Ca₂Ir₂Ga₃Sn in Cm, #8
functional: r2SCAN
reflectance (450 nm): 43 %
reflectance (550 nm): 50 %
reflectance (633 nm): 58 %
reflectance (650 nm): 58 %

Sc₄Cu₃Au in Pmmm, #47
functional: r2SCAN
reflectance (450 nm): 29 %
reflectance (550 nm): 36 %
reflectance (633 nm): 48 %
reflectance (650 nm): 51 %

Ag2AuAl in I4/mmm
functional: r2SCAN
reflectance (450 nm): 74 %
reflectance (550 nm): 71 %
reflectance (633 nm): 73 %
reflectance (650 nm): 74 %

La6RhIr in P-31c
functional: r2SCAN
reflectance (450 nm): 49 %
reflectance (550 nm): 54 %
reflectance (633 nm): 58 %
reflectance (650 nm): 59 %

CaAlGe₂ in P-3m1, #164
functional: r2SCAN
reflectance (450 nm): 48 %
reflectance (550 nm): 46 %
reflectance (633 nm): 44 %
reflectance (650 nm): 44 %

Pd₃Au₂Sb₂ in C2/m, #12
functional: r2SCAN
reflectance (450 nm): 53 %
reflectance (550 nm): 54 %
reflectance (633 nm): 58 %
reflectance (650 nm): 59 %

ScPd2AuZn2 in P-3m1
functional: r2SCAN
reflectance (450 nm): 42 %
reflectance (550 nm): 47 %
reflectance (633 nm): 57 %
reflectance (650 nm): 61 %

Pd5GeP in P4/mmm
functional: r2SCAN
reflectance (450 nm): 58 %
reflectance (550 nm): 61 %
reflectance (633 nm): 61 %
reflectance (650 nm): 60 %

ScHf in P-6m2, #187
functional: r2SCAN
reflectance (450 nm): 53 %
reflectance (550 nm): 56 %
reflectance (633 nm): 51 %
reflectance (650 nm): 51 %

ordered W₀.₅Mo₀.₅B in Amm2, #38
functional: r2SCAN
reflectance (450 nm): 56 %
reflectance (550 nm): 58 %
reflectance (633 nm): 66 %
reflectance (650 nm): 68 %

Pd4Cu3Sb in Pmma
functional: r2SCAN
reflectance (450 nm): 53 %
reflectance (550 nm): 56 %
reflectance (633 nm): 61 %
reflectance (650 nm): 62 %

MgPd5Si in P4/mmm
functional: r2SCAN
reflectance (450 nm): 58 %
reflectance (550 nm): 56 %
reflectance (633 nm): 58 %
reflectance (650 nm): 58 %